Calculated properties

Task: estimate the r²SCAN result for the N site occupied by O in a stack of amorphous HfO2 between two TiN(001) contacts (in the electrode's outer plane at interface 1, at a site bonded to 5 Ti, 8.6×10¹³ per cm²) (remark: one site in one model; not checked against measurements).
Answer: E^f at EF of the metal electrode, vs. O2 and N2 molecules -2.37 eV